formula & system & theory & remark & result \\
\hline
the reaction (CH3)3CNH2* → CH3C(CH2)(CH3)NH2* + H* on Mo(110) precovered with 1.8 CH2CHCHCH2 per nm² & 1.12 nm² cell & optB88-vdW//rev-vdW-DF2 & the same calculation in rev-vdW-DF2 missed its lab check on clean surfaces' barriers; the layer has a lower arrangement that the search missed & activation energy from the adsorbed reactant 0.70 eV; ΔE$_{TS}$ relative to the clean surface (gas-phase reference for both) 0.14 eV \\
reaction Ru(cyclo[CH2CHCHCHCHCH])(PhEt)* → Ru(PhEt)* + cyclo[CH2CHCHCHCHCH]* on Ru(10-11) & PhEt: ethylbenzene & rev-vdW-DF2 & this method missed its lab check; an adsorbate's ring lies on the surface, and has nearly left its metal; the saddle is mainly another motion than the bond's breaking & activation energy from the adsorbed reactant 0.26 eV \\
reaction CoCp(CO)2* → Co(CO)2* + (Cp)* on Si-terminated CoSi2(111) precovered with 5.4 CH3 per nm² & in-plane cell area 1.49 nm² & optB88-vdW//rev-vdW-DF2 & the same calculation in rev-vdW-DF2 missed its lab check on clean surfaces' barriers; the surface itself rearranges; DFT didn't follow the whole path & activation energy from the adsorbed reactant 0.20 eV; apparent activation energy relative to the gas-phase reactant -1.13 eV \\
reaction Ru(C6H6)(chd)* → Ru(cyclo[CH2CHCHCHCHCH])(C6H6)* + H* on Al-terminated RuAl(100) precovered with 1.9 CH3CH(CH2)CH3 per nm² & 1.61 nm² cell, chd: 1,3-cyclohexadiene & rev-vdW-DF2 & this method missed its lab check on clean surfaces' barriers & activation energy from the adsorbed reactant 1.09 eV; apparent activation energy relative to the gas-phase reactant 0.31 eV \\
formation of CCHCHCC* and adsorbed atomic carbon from CCHCHC(C)C* on iridium (211) precovered with O at an areal density of 3.7 at./nm² & in-plane cell area 1.09 nm² & optB88-vdW//rev-vdW-DF2 & the same calculation in rev-vdW-DF2 missed its lab check on clean surfaces' barriers; the layer rearranges into a higher form than its reference, and a lower one may exist & activation energy from the adsorbed reactant 1.46 eV; E$_{a}$ of the reverse step, with the products adsorbed apart as the reference 1.45 eV; ΔE$_{TS}$ relative to the clean surface (gas-phase reference for both) 1.48 eV \\
elementary step N(CH$_{3}$)$_{2}$* + * → CH$_{3}$NCH$_{2}$* + H* on NiAl(100) with Al termination & - & r²SCAN+rVV10//rev-vdW-DF2 & the same calculation in rev-vdW-DF2 missed its lab check; the barrier may be too low, as DFT didn't follow the whole path & activation energy from the adsorbed reactant 0.90 eV \\
SiH$_{3}$Cl* → SiH$_{2}$Cl* + H* step on Ni-terminated δ-Ni$_{2}$Si(100), indexed with b < a < c, at an Si precoverage of 13.4 nm⁻² & in-plane cell area 1.05 nm² & RPBE//rev-vdW-DF2 & the surface itself rearranges; the reactant is unbound in this method, so this means little & activation energy from the adsorbed reactant 0.66 eV \\
elementary step CNH* + * → CN* + H* on Ni$_{2}$Al$_{3}$(10-11) with Al termination & - & RPBE//rev-vdW-DF2 & - & activation energy from the adsorbed reactant 1.52 eV \\
splitting of surface-bound SiH$_{3}$Cl into adsorbed SiH$_{3}$ and one chlorine adatom on the silicon-terminated (112) face of tetragonal MoSi$_{2}$ precovered with 16.9 fluorine atoms per square nanometer & in-plane cell area 1.24 nm² & optB88-vdW//rev-vdW-DF2 & the same calculation in rev-vdW-DF2 missed its lab check on clean surfaces' barriers; the surface itself rearranges; the layer has a lower arrangement that the search missed; may include a further rebuilding of the surface & activation energy from the adsorbed reactant 2.87 eV \\
CH$_{3}$C(CH$_{2}$)O* → CH$_{3}$C(CH)O* + H* on W(110) & - & optB88-vdW//rev-vdW-DF2 & the same calculation in rev-vdW-DF2 missed its lab check & activation energy from the adsorbed reactant 0.45 eV \\
the reaction CNH* → CN* + H* on Al/Cu-terminated η2-CuAl(001) (axes b < c < a) & - & r²SCAN+rVV10//rev-vdW-DF2 & the same calculation in rev-vdW-DF2 missed its lab check & activation energy from the adsorbed reactant 0.99 eV \\
the reaction Ti(C6H6)2* → Ti(cyclo[CCHCHCHCHCH])(C6H6)* + H* on Si-terminated C54-TiSi2(111) precovered with 1.7 C6H6 per nm² & 1.82 nm² cell & rev-vdW-DF2 & this method missed its lab check on clean surfaces' barriers; the barrier may be too low, as DFT didn't follow the whole path & activation energy from the adsorbed reactant 0.61 eV \\
reaction Si(CH3)(OC(CH3)(CHC(CH3)(O)))* → acac* + SiCH3* on Pt(111) & acac: acetylacetonate & RPBE//rev-vdW-DF2 & - & activation energy from the adsorbed reactant 0.66 eV \\
chlorine loss from adsorbed SiCl$_{3}$F (SiCl$_{3}$F* → SiCl$_{2}$F* + Cl*) on the Ni/Si-terminated NiSi(010) slab with bulk axes b < a < c & - & optB88-vdW//rev-vdW-DF2 & the same calculation in rev-vdW-DF2 missed its lab check & activation energy from the adsorbed reactant 0.64 eV; apparent activation energy relative to the gas-phase reactant 0.16 eV \\
the reaction IrF6* → IrF5* + F* on Si-terminated IrSi(011) (axes b < a < c) precovered with 7.6 Si per nm² & 1.57 nm² cell & RPBE//rev-vdW-DF2 & the surface itself rearranges; an adsorbed state may be short-lived; it may split as it lands; further bonds break past the saddle & activation energy from the adsorbed reactant 0.09 eV \\
reaction AlH3(N(CH3)3)* → AlH2(N(CH3)3)* + H* on Al-terminated θ-CuAl2(001) precovered with 2.2 Me-amd per nm² & 1.83 nm² cell, Me-amd: N,N'-dimethylacetamidinate & optB88-vdW//rev-vdW-DF2 & the same calculation in rev-vdW-DF2 missed its lab check on clean surfaces' barriers; the layer has a lower arrangement that the search missed; the layer rearranges into a higher form than its reference, and a lower one may exist & activation energy from the adsorbed reactant 1.00 eV; apparent activation energy relative to the gas-phase reactant -0.25 eV \\
the reaction CoCl2* → CoCl* + Cl* on Al/Co-terminated CoAl(110) precovered with 6.6 CH3 per nm² & 0.91 nm² cell & r²SCAN+rVV10//rev-vdW-DF2 & the same calculation in rev-vdW-DF2 missed its lab check on clean surfaces' barriers; the energy of spin polarization is rev-vdW-DF2's; the layer rearranges into a higher form than its reference, and a lower one may exist; the slab's lower magnetic state isn't used; may be off by tenths of an eV, from the treatment of spin & activation energy from the adsorbed reactant 0.69 eV \\
formation of CH$_{3}$CHOH* and H* from CH$_{3}$CH$_{2}$OH* on the Rh(111) slab with EtCp preadsorbed at a surface density of 1.9 nm⁻² & in-plane cell area 1.57 nm² & rev-vdW-DF2 & this method missed its lab check on clean surfaces' barriers & activation energy from the adsorbed reactant 0.66 eV; E$_{a}$ of the reverse step, with the products adsorbed apart as the reference 0.74 eV \\
surface step N(CH$_{3}$)$_{2}$* → CH$_{3}$N* + CH$_{3}$* on Al-terminated ZrAl$_{3}$(110) with the D0₂₃ structure & - & RPBE//rev-vdW-DF2 & - & activation energy from the adsorbed reactant 2.15 eV \\
reaction Pt(CH3)2(Cp)* → Pt(CH3)2* + (Cp)* on Si-terminated PtSi(011) (axes b < a < c) & - & RPBE//rev-vdW-DF2 & the barrier may be too low, as DFT didn't follow the whole path & activation energy from the adsorbed reactant 0.26 eV \\
the reaction Ti(N(CH3)2)Cl2* → TiCl2* + N(CH3)2* on Si/Ti-terminated Ti5Si3(0001) & - & RPBE//rev-vdW-DF2 & the program warned about an electronic state & activation energy from the adsorbed reactant 0.56 eV \\
surface reaction SiH$_{3}$CH$_{3}$* → SiH$_{2}$CH$_{3}$* + H* on silicon-terminated tetragonal WSi$_{2}$(112) precovered with 4.8 CH$_{3}$/nm² & in-plane cell area 1.24 nm² & r²SCAN+rVV10//rev-vdW-DF2 & the same calculation in rev-vdW-DF2 missed its lab check on clean surfaces' barriers; the surface itself rearranges; the layer rearranges into a higher form than its reference, and a lower one may exist; the barrier may be too low, as DFT didn't follow the whole path; DFT didn't follow the whole path & activation energy from the adsorbed reactant 0.77 eV; E$_{a}$ of the reverse step, with the products adsorbed apart as the reference 1.22 eV; apparent activation energy relative to the gas-phase reactant 0.53 eV \\
elementary step SiBr$_{2}$I$_{2}$* + * → SiBrI$_{2}$* + Br* on Mo$_{5}$Si$_{3}$(110) with Si termination & - & RPBE//rev-vdW-DF2 & a much lower path may exist; DFT didn't follow the whole path & activation energy from the adsorbed reactant 1.08 eV; apparent activation energy relative to the gas-phase reactant 0.46 eV \\
the reaction RuCl2(CO)3* → RuCl2(CO)2* + CO* on Ru/Si-terminated CsCl-type RuSi(110) precovered with 14.4 Si per nm² & 0.97 nm² cell & RPBE//rev-vdW-DF2 & the surface itself rearranges; the barrier may be too high, as the path starts above the reactants' lowest state; only an estimate, as no saddle converged & activation energy from the adsorbed reactant 1.24 eV \\
Rh(CH$_{2}$CHCH$_{2}$)(CO)$_{2}$* → Rh(CO)$_{2}$* + CH$_{2}$CHCH$_{2}$* on the (110) face of RhAl, Al/Rh-terminated, with 7.9 H nm⁻² preadsorbed & in-plane cell area 1.01 nm² & optB88-vdW//rev-vdW-DF2 & the same calculation in rev-vdW-DF2 missed its lab check on clean surfaces' barriers; the surface itself rearranges; the layer rearranges into a higher form than its reference, and a lower one may exist & activation energy from the adsorbed reactant 1.72 eV; apparent activation energy relative to the gas-phase reactant -0.51 eV; ΔE$_{TS}$ relative to the clean surface (gas-phase reference for both) 1.87 eV \\